DFT results

Formula; Space group; System; measured; Functional; Remark; Result
Ca2ZrTiO6; P4mm; -; -; rigid-ion Morse (force field); "doubtful: it relaxed to a cell whose proportions differ from the given one's by over 8%; without LO-TO splitting"; highest phonon wavenumber at q = 0 (without LO–TO splitting) 1016 cm-1
monoclinic GeHf₂N₄; Pm; -; -; GGA-PBE; -; me* 0.41 m_e
HfSe₂Te₂Ti; -; freestanding sheet; -; GGA-PBE; -; "a-axis lattice constant 3.763 Å; cell length b 6.521 Å; average nearest-neighbour interatomic distance 2.669 Å; out-of-plane distance between the outermost atoms 3.354 Å; minimum first-shell coordination distance d_min of Hf 2.630 Å; maximum first-shell Hf–neighbour separation r_max 2.904 Å"
In2GaAlO6; P-6m2; at 2 GPa; -; GW (G₀W₀@PBEsol); -; theoretical smallest valence-to-conduction band gap at the same k-point 4.209 eV
2H-Se₂W; -; (0001) biaxial strain, ε = -0.5%; unstrained Se2W (P63/mmc): band gap = 1.22 eV (indirect); GW (G₀W₀@PBE); doubtful; theoretical band gap Eg 1.6 eV
rhombohedral S₈Sn₃Zr; R3̄m; uniaxially strained by -1% along [0001]; -; GGA-PBE; -; me* 0.47 m_e
monoclinic Ge₃N₈Si₃; Pm; uniaxially strained by +1% along [001]; -; GGA-PBE; -; "maximum first-shell N–neighbour separation r_max 1.873 Å; avg. transverse strain εT -0.285 %"
rhombohedral AsGaSe₂Te; R3m; -; -; PBE+D3(BJ); -; enthalpy of formation -0.2 eV per atom
rhombohedral BInN₂; R3m; -; -; PET-OMat-S (machine-learned potential); -; lowest zone-centre optic mode frequency (negative when imaginary) 161.8 cm-1
monoclinic CdHg₂Te₃; C2; (001) biaxial strain, ε = +2.4%; -; HSE06@PBE; -; theoretical band gap Eg 1.2 eV
monoclinic HfO₆Zr₂; C2; ε = -3% along [001], all other strain components zero; -; PW91; -; me* 0.64 m_e
ZrMoN2; P-6m2; +1% uniaxial strain along [1-100], other dimensions held; -; GGA-PBE; -; "average nearest-neighbour interatomic distance 2.204 Å; minimum first-shell coordination distance d_min of N 2.164 Å; maximum first-shell N–neighbour separation r_max 2.574 Å"